DFT results

| Compound | Symmetry | Functional | Static refractive index n(0) | Electronic part of the relative permittivity (ε<sub>el</sub>) | Optical constant n at 589 nm | Birefringence in the long-wavelength limit | Birefringence (λ = 589 nm) | Photon energy hν at the 1 per micron onset of direct absorption [eV] |
|---|---|---|---|---|---|---|---|---|
| TlCrPuO<sub>6</sub> | P-31c | r2SCAN shifted to the HSE06 gap | 2.69 | 7.26 | 3.13 | 0.495 | 0.518 | 1.81 |